compound; symmetry; method; color coordinate L*; CIELAB a* (+ red, − green); CIELAB b*; chroma (C*ab)
monoclinic Sr5Zn2Sn5; #12; r²SCAN; 75; 3; 4; 5
orthorhombic CaNi2In5; #71; r²SCAN; 79; 4; -3; 5
tetragonal Rh4IrAl5; #123; r²SCAN; 72; 2; 3; 4
KTl3(CO3)4; R32; r²SCAN; 43; -7; 7; 10
orthorhombic Ti2Ni3Ir3; #47; r²SCAN; 84; -1; 0.00; 1
monoclinic CoNiP6; #12; r²SCAN; 74; -2; -4; 4
tetragonal Ti2NiGa2; #127; r²SCAN; 79; 1; 2; 2
orthorhombic HfAu3; #59; r²SCAN; 76; 1; 4; 4
tetragonal Mg4Rh; #87; r²SCAN; 81; 0.00; -8; 8
monoclinic LaMgCu; #12; r²SCAN; 82; -4; 5; 7
CaAu6Sn2; P4/mmm; r²SCAN; 84; -2; 0.00; 2
cubic MgCuAgAu; #216; r²SCAN; 92; 2; 29; 29